Calculated properties

Q: What does r2SCAN + SOC give for hole carriers in lead polonide (Fm-3m) (remark: The undoped crystal's own electrons and holes change the coefficient by 10 μV/K or more up to 10¹⁹ per cm³ at 300 K, up to 10²⁰ at 600 K and up to 10²⁰ at 900 K, and the second set's often at heavier doping and lower temperature too. Those values hang on the overlap, and on giving electrons and holes the same relaxation time. r2SCAN can close a real gap. HSE06 gives these bands no gap)?
A: The 600 K Seebeck coefficient when doped to 1e+18 carriers per cubic centimeter is 52 μV K⁻¹, the 600 K Seebeck coefficient when doped to 1e+19 carriers per cubic centimeter is 63 μV K⁻¹, the 600 K Seebeck coefficient when doped to 1e+20 carriers per cubic centimeter is 121 μV K⁻¹ and the 600 K Seebeck coefficient when doped to 1e+21 carriers per cubic centimeter is 65 μV K⁻¹.